Within r²SCAN+rVV10, the (012) AgCl$_{3}$Cs$_{2}$ surface in Pnma, no. 62 (against: InP) (remark: about 0.5 eV more on a face of like energy) is found to have an ionization potential (semilocal DFT) of 5.68 eV and a CBM depth below vacuum (semi-local functional) of 2.14 eV.

Within DFT (r2SCAN), Nb$_{8}$O$_{9}$Ru in Pmmm, no. 47 is found to have a formation energy per atom of -2.06 eV atom⁻¹.